orthorhombic lithium aluminum selenide (space group Aem2)
functional: PET-MAD-S 1.6 (machine-learned potential)
shear modulus (Hill average): 19.26 GPa
Young's modulus (Hill average): 49.20 GPa
highest zone-centre vibration of the computed cell: 432.6 cm⁻¹
energy relative to the I-42d order: 51.20 meV/atom
Poisson's ratio (Hill average): 0.277
longitudinal speed of sound in a polycrystal: 4.280 km/s

cubic Zr2MnS4 (space group Fd-3m), treated as non-magnetic
functional: SCAN+rVV10
remark: doubtful: it includes the strain energy of another functional's geometry
energy relative to the ferromagnetic start: 2444 meV per Mn atom

L12 TaCo3
functional: PBEsol
density of states within about 0.2 eV of the Fermi level: 0.978 states/eV per atom
mean Fermi velocity: 2.591 10⁵ m/s
shear modulus (Hill average): 150.8 GPa
Young's modulus (Hill average): 382.4 GPa
elastic constant C11: 414.9 GPa
elastic constant C12: 204.3 GPa

monoclinic CsK2TlCl4 (space group P2/m)
functional: HSE06
calculated band gap: 4.92 eV